First-principles data

trigonal SrCa2Bi2 (space group P-3m1, no. 164); GGA-PBEsol; direction-averaged hole mass mh (harmonic mean): 0.232 m_e; modulus of rigidity (Hill average): 15.41 GPa; Hill Young's modulus EH: 39.40 GPa; C11: 53.84 GPa; C12: 24.04 GPa
NaScPb2O6 (space group R3); r²SCAN; calculated minimum vertical band gap: 1.416 eV